DFT results

Within PBE0-D3(BJ)/SMD//B3LYP-D4, aqueous Si–N bond cleavage in SiF3-NHSiH3 (Si3N4 cluster model) by H2O with the assistance of H2SO4 (associative reaction path, 1 M etchant as a preformed complex, 3 added explicit waters) (remark: this method missed its lab check; no saddle was found, so a constrained structure stands in for it) is found to have a G_rel of the 5th TS (Si-N bond scission, T = 25 °C, referenced to separated reactants) of 16.2 kJ/mol.